Calculated properties

AlAsGa2N2 (space group P3m1), S_As (next to 1 Al and 3 Ga), 12.5% S doping | r2SCAN | cell parameter a 3.401 Å | lattice constant c 17.10 Å | ⟨dNN⟩ (dopant site, 4-fold coordination) 2.341 Å | lattice volume change on a per-atom basis -0.267 %
Al5Mn2 (space group R-3m), V_Al^0 (11-fold site), supercell of 28 atoms | MGGAC | D(E) averaged from about 0.4 eV below to about 0.4 eV above EF 0.561 states/eV per atom
Y2TaPd9 (space group P4/mmm), neutral Y-on-Pd antisite (site 4 of 4), 24-atom cell | r2SCAN+rVV10+SOC | D(E) averaged from about 0.4 eV below to about 0.4 eV above EF 0.385 states/eV per atom
Ni3Sb (space group Pm-3m) | HSE06 | theoretical energy gap 0.0 eV